Simulation summary

Crystal; Space group; Case; Method; Remark; Vertical emission energy if radiative (hole capture at charge +1) [eV]; Vertical photoionization energy (hole release from charge +2) [eV]
monoclinic HfO2; P21/c; interstitial Ti, net spin 0 μB at charge +2 and 1 μB at charge +1; HSE06 hybrid DFT; "the spin is unsure; a lower electronic state was found; the host also self-traps holes; such energies were too low in their lab check"; 3.28; 5.00